DFT results

PET-OMat-S (machine-learned potential) run on cesium rubidium tin chloride (CsRbSnCl6) [R-3m], 2/2 superlattice finished: energy of formation = -1.7 eV per atom
DFT-r2SCAN run on SnSi2GeO8 [P-4m2], 1/1 superlattice (remark: doubtful: it includes the strain energy of another functional's geometry) finished: energy of formation = -2.2 eV per atom
PET-OMAD-S+D3(BJ) (machine-learned potential) run on indium selenide (InSe), 2D sheet finished: energy of formation = -0.3 eV per atom
DFT-PBE run on In3As2Sb [P3m1] (remark: doubtful: it includes the strain energy of another functional's geometry) finished: energy of formation = -0.2 eV per atom
DFT-PBE run on barium tantalum tin oxide (Ba2TaSnO6) [P4/mmm], 2/2 superlattice (remark: doubtful: it includes the strain energy of another functional's geometry) finished: energy of formation = -2.5 eV per atom
PET-MAD-S 1.6 (machine-learned potential) run on PtPdTe2Se2 [P2], 2/2 superlattice finished: energy of formation = -0.4 eV per atom
AM05 run on hafnium zirconium tin hydride (Hf2ZrSnH8) [R-3m], 1/1 superlattice (remark: doubtful: it includes the strain energy of another functional's geometry) finished: energy of formation = -0.2 eV per atom
WC run on SrBaHfZrO6 [P4/mmm], 2/2 superlattice (remark: doubtful: it includes the strain energy of another functional's geometry) finished: energy of formation = -3.5 eV per atom
PBE+D3(BJ) run on MoSSe [P-6m2] finished: energy of formation = -0.8 eV per atom
SevenNet-l3i5 (machine-learned potential) run on sodium aluminum sulfide (NaAlS2) [P3m1] finished: energy of formation = -1.0 eV per atom
DFT (LDA) run on Sn4S2SeTe [Pm] (remark: doubtful: it includes the strain energy of another functional's geometry) finished: energy of formation = -0.4 eV per atom
DFT-PBE run on NbWSe2S2 [P-6m2], 2/2 superlattice (remark: doubtful: it includes the strain energy of another functional's geometry) finished: energy of formation = -0.8 eV per atom
PET-OMAD-S+D3(BJ) (machine-learned potential) run on WSSe [P-6m2] finished: energy of formation = -0.8 eV per atom
SevenNet-l3i5 (machine-learned potential) run on GeZrO4 [Pc] finished: energy of formation = -2.4 eV per atom
DFT-PBE run on TiPdPtNiSi4 [Pm], 1/1 superlattice finished: energy of formation = -0.5 eV per atom
PBE+D3(BJ) run on calcium hydride (CaH2) [Fm-3m] finished: energy of formation = -0.6 eV per atom [expt.: CaH2 (Pnma): formation enthalpy = -0.643 eV/atom (298 K)]